Computed values

Calculations on the sulfur interstitial (S_{i}) in dimolybdenum carbide (Mo2C) (Pbcn, No. 60) (other low-energy geometry: S_C with the ejected host C off-lattice, S–Mo coordination number 6, S offset 0.06 Å from the nearest ideal C site) with PBEsol on rescaled r2SCAN geometries (remark: not checked against measurements; the lowest interstitial has a host atom off its site, which may take a high barrier to reach) yield an energy relative to r2SCAN's most stable site (S next to 6 Mo, host C displaced off the lattice sites), without zero-point energy of 0.05 eV.